Computed values

## potassium hexafluoroarsenate(V) (#12), (001) surface plane, 4.2 Å thick
DFT-PBEsol results
ionization potential: 9.4 eV

## NbIr (P21/m), (001) surface, 4.9 Å film
DFT-PBEsol results
surface energy: 2.3 J/m2

## Rh₂NiAl (#225), Au-on-Ni substitution, 1 in every 8 substituted
DFT-PBEsol results
N(E) within ~0.4 eV of EF: 1.051 states/eV per atom
spin polarisation near the Fermi level: -33.88 %
total magnetic moment per cell: 12.14 μB
maximum atom-resolved spin moment: 0.890 μB

## SiO2 (Cmc21), neutral O interstitial, 24-atom cell
DFT-HSE06 results
largest atomic shift in the host crystal: 1.076 Å

## Pd₂AgSn₂(101̄0) surface (#164), 7.8 Å thick
MS-B86bl results
remark: doubtful: it includes the strain energy of another functional's geometry
surface energy: 1.2 J/m2

## Zr4C2O (P-1), N substituting for C, 1 in 10
DFT-HSE06 results
N(E) within ~0.4 eV of EF: 0.275 states/eV per atom

## Ca₂Ir₃AuGe₄ (#115), neutral Xe interstitial, relative to the pure elements, supercell of 30 atoms
DFT-HSE06 results
remark: doubtful: it includes the strain energy of another functional's geometry
E_f: 7.0 eV

## Sn3S2Se4 (C2/m), sheet, 2 layers
rev-vdW-DF2 results
ionization potential: 6.2 eV

## SrCaAg₄Al₄ (#74)
DFT-HSE06 results
atomic volume: 22 Å³/atom

## quicksilver(101̄1) surface (#194), 10.0 Å thick
DFT-r2SCAN results
remark: doubtful
workfunction: 4.3 eV
lab value: Hg (solid, R-3m): work function 4.49 eV

## NaTaBr₆ (#12), nanosheet, 1L
HSE06+D3 results
remark: doubtful
electron effective mass m*: 1.65 m_e

## orthorhombic nickel monogermanide(010) surface (#62), 5.1 Å thick
DFT-r2SCAN results
surface energy: 1.6 J/m2

## Sc5Ru4Rh (P4/mmm), Nb substituting for Sc (site 2 of 3), 1 in 20
DFT-PBEsol results
ΔE_sub: -0.5 eV

## Al₅PAsSb₃(112̄0) surface (#160), 4.2 Å thick
DFT-PBEsol results
ionization potential: 5.4 eV

## Zr3NiO (Cmcm), Si substituting for Ni, 1 in 6
DFT-HSE06 results
N(E) within ~0.4 eV of EF: 0.491 states/eV per atom

## In₆N₂P₃As (#8), neutral In-site vacancy (site 2 of 4), relative to the pure elements, supercell of 36 atoms
DFT-r2SCAN results
E_f: 2.9 eV

## H₂HgNCl (#51), nanosheet, 2-layer
r²SCAN+D4+SOC results
CBM depth below vacuum: 6.2 eV

## Hf2NbCN2 (I4mm)
DFT-r2SCAN results
calculated energy band gap: 0.0 eV

## KCl3 (P-1), Te substituting for Cl (4-fold site), 1 in 24
DFT-r2SCAN results
total magnetic moment per cell: 1 μB
maximum atom-resolved spin moment: 0.401 μB

## LaYIrGa (Amm2), (010) surface, 6.2 Å film
BLYP results
remark: doubtful: it includes the strain energy of another functional's geometry
surface energy: 0.8 J/m2

## ditantalum pentoxide (#65)
HSE06@PBE results
calculated width of the largest electronic gap close to EF: 3.986 eV
calculated E_gap (HOMO-LUMO): 3.986 eV
lab value: Ta2O5 (phase not stated): band gap 3.9 eV

## Bi₄STeSe₄ (#8)
HSE06+D3 results
enthalpy of mixing ΔH_mix from the Cm end members Bi₄STe₅ and Bi₄SSe₅: -3.789 meV per atom

## CaRuIrSi₂ (#119)
PET-OMat-S (machine-learned potential) results
lowest ω_opt(Γ) (< 0 if imaginary): 158.0 cm⁻¹

## CoAs₂O₆(112̄0) surface (#162), 4.8 Å thick
PBEsol+DMFT results
remark: not the ground state
largest paramagnetic-state d-shell local moment at long times: 2.935 μB
maximum short-time (τ = 0) d-shell moment: 2.950 μB